optB88-vdW gives Pd3Te2Se2 (space group Cm) a DOS within ~0.4 eV of EF of 0.437 states/eV per atom.
r2SCAN predicts that a (100) thin film of LaIrGeN (around 10 Å in thickness, indices relative to the ordered structure's axes, outermost Ir exchanged for Ru) has a DOS within ~0.2 eV of EF of 0.390 states/eV per atom.
PBEsol gives YSc2Al3N6 (space group P2/m) an average distance between Sc and its 6 nearest neighbours of 2.191 Å and an average distance between Al and its 6 nearest neighbours of 2.218 Å.
HSE06 gives neutral Sb on the Ir site (next to 6 La and 3 Sb) in LaIrSb (space group P31m) (27-atom supercell, elemental reference states) (remark: doubtful: it includes the strain energy of another functional's geometry) a formation energy E_f of 1.28 eV.
PET-MAD-S 1.6 (machine-learned potential) predicts that CdHg3S2TeSe (space group Amm2) has a vt (polycrystal) of 1.381 km s⁻¹ and an elastic Debye temperature θD of 150.7 K.
r2SCAN+rVV10 predicts that the (010) face of V11Cr (space group Cmmm) (12.5 Å slab) has a DOS within ~0.2 eV of EF of 1.517 states/eV per atom.
r2SCAN+D3(BJ) predicts that substitutional I on the S site (site 2 of 3) in ZrS3 (zirconium trisulphide) (space group P2_1/m) (1/24 substitution) has a substitution energy E_sub of 0.94 eV.
HISS gives the (10-10) face of La3AuAl3Si2 (space group P-62m) (12.5 Å slab) a DOS within ~0.2 eV of EF of 0.304 states/eV per atom.
r2SCAN+rVV10 gives BaWO4 (space group C2/c) a calculated largest Eg near the Fermi energy of 5.220 eV and a calculated occupied-unoccupied gap of 5.220 eV.
DD-RSH-CAM predicts that substitutional Rh on the Fe site in K3NaFe2O8 (space group P-3m1) (1/6 substitution) has a maximum atom-resolved spin moment of 3.096 Bohr magnetons.
PBEsol gives the (001) surface of BaLa2SnO6 (space group P21/c) (13.1 Å film) an ionization energy of 3.84 eV.
r2SCAN predicts that the (010) face of In2Ga3P2Sb3 (space group Cm) (8.5 Å slab) has an ionization energy of 5.07 eV.
PBEsol+SOC predicts that a neutral Nb vacancy defect in AlHfNbO6 (space group P4_2nm) (36 atoms per supercell) has a total magnetic moment per cell of 4.999 Bohr magnetons, a maximum atom-resolved spin moment of 0.926 Bohr magnetons and a largest magnitude of the atomic orbital moment μL of 0.008 Bohr magnetons.
PBEsol gives the (010) surface of TaMn2Co3 (space group Cmmm) (12.3 Å film) a surface formation energy of 2.58 J/m².
MS-B86bl gives a neutral Ca vacancy defect in Ca2MgPt7P3 (space group I-4m2) (26 atoms per supercell) a DOS within ~0.4 eV of EF of 0.357 states/eV per atom.
HSE06 gives N substituting for C in Si2C (space group I41/amd) (1 in 10) a DOS within ~0.4 eV of EF of 0.103 states/eV per atom.
r2SCAN+SOC predicts that a neutral Ca-on-Si antisite (4-fold site) in Ca2Pt4CuSi3 (space group P-4m2) (30-atom cell) has a DOS within ~0.4 eV of EF of 0.422 states/eV per atom.
r2SCAN predicts that the (101) face of TiRu5Si4 (space group P4/mmm) (8.6 Å slab) has an average nearest-neighbor distance of 2.421 Å, a slab thickness d between the centres of the outermost atoms of 7.818 Å and a smallest interatomic separation of 2.346 Å.
r2SCAN+SOC gives a neutral In vacancy defect (site 3 of 4) in Ba2In5Al3 (space group P-4m2) (30-atom supercell, elemental reference states) (remark: doubtful: it includes the strain energy of another functional's geometry) a formation energy E_f of 1.33 eV.
r2SCAN+rVV10 predicts that Ga substituting for B (9-fold site) in Fe3B4 (space group Immm) (1 in 20) (remark: doubtful: it includes the strain energy of another functional's geometry) has a substitution energy E_sub of 2.58 eV.
MACE-MPA-0 (machine-learned potential) gives a neutral Rh interstitial in SrRh4Ga6 (space group P-6m2) (33-atom supercell, elemental reference states) a formation energy E_f of 1.08 eV.
r2SCAN predicts that the (010) face of IrGaAl4 (space group I4_1/amd) (10.5 Å slab) has an average nearest-neighbor distance of 2.496 Å, a slab thickness d between the centres of the outermost atoms of 8.793 Å and a smallest interatomic separation of 2.443 Å.
HSE12 predicts that a (100) film of LaIrSn3 (about 10 Å thick (on the ordered crystal's own axes), with Cd for the outermost Sn) has a calculated band-gap energy of 0.00 eV.
PBEsol predicts that neutral Ti on the Au site in Ti3AuH3 (space group Pm-3n) (28-atom supercell, elemental reference states) has a formation energy E_f of 1.64 eV.